DFT results

compound, case, theory, remark, average Bader charge per F atom in the interlayer [e], minimum F-Si distance [Å], minimum F-Ti distance [Å]
C54 TiSi2(001)/TiSi2(001) interface with 6.8 F atoms/nm², "written from lowest layer to highest, close-packed rows running in the same direction, cell with a shortest and c longest", r²SCAN, an idealized interface; a lower structure may exist, -0.86, 1.66, 2.04